{"formula": "bare anatase TiO2(101)", "case": "Si atom (bonded to 2 H and 2 I) of intact adsorbed SiH2I2, coverage 0.86 per nm²", "xc": "HSE06 ΔSCF on r²SCAN+rVV10 geometries", "remark": "its lab check passed, but had no case like this; at best metastable, as a reacted form is lower", "binding energy Eb of the silicon 2p3/2 level with respect to the vacuum level of the surface without adsorbates (calibrated to one measured line) [eV]": 107.62}